First-principles data

| Formula | Case | Functional | Remark | Result |
|---|---|---|---|---|
| single Ge vacancy in the near-interface region of HfO₂ on (001)-oriented Ge | in Ge, d = 4.7 Å from interface 1 (top Ge(001) face/HfO₂), site CN = 4 (Ge) | r2SCAN | one site in one model; one charge is only metastable; not converged with the cell's size; the same calculation in HSE06 missed its lab check | Et − Ev (0/-1), Ge -0.09 eV; Et − Ev (-2/-3), Ge 0.57 eV; Et − Ev (-3/-4), Ge 0.85 eV |
| H interstitial close to the Ge(111)/GeO₂ interface | 5.8 Å inside a-GeO₂ from interface 1, O coordination number 1 (q = +1) and 1 (q = -1) | r2SCAN | one site in one model; one charge is only metastable; includes a wider rearrangement of the stack; the H stays a proton, with its electrons on the stack's own atoms; its depth differs with its charge; the same calculation in HSE06 missed its lab check | Et − Ev (+1/0), Ge 0.93 eV; Et − Ev (+1/-1), Ge 0.52 eV |
| normal Ge-Si bond in the near-interface region of the SiO₂/Ge(001) stack | d = 0.2 Å from interface 2 into a-SiO₂, first shell 2 Ge / 1 O / 1 Si | HISS | one site in one model; one charge is only metastable; includes a wider rearrangement of the stack; the defect moves or rebonds away from this site; a lower state of another sort isn't counted; not converged with the cell's size; the same calculation in HSE06 missed its lab check | Et − Ev (+2/0), Ge -0.05 eV |